{"compound": "Ti5Si3", "space_group": "#193", "system": "silver replacing silicon, rich limits set by the pure elements or spontaneous vacancies, ignoring other compounds", "method": "PBEsol on r2SCAN geometries", "remark": "not checked against measurements", "Ag impurity formation energy in the Ti-rich limit, referenced to bulk Ag [eV]": 0.71, "Ag impurity formation energy in the Si-rich limit, referenced to bulk Ag [eV]": 2.94}
{"compound": "AuAl2", "space_group": "Fm-3m", "system": "F trapped at a vacancy of Al, F next to 1 Al, including the vacancy's formation, F taken from F2 gas, removed Al referred to the pure element", "method": "RPBE on rescaled r2SCAN geometries", "remark": "not checked against measurements", "dissolution energy neglecting zero-point vibrations [eV]": -0.81}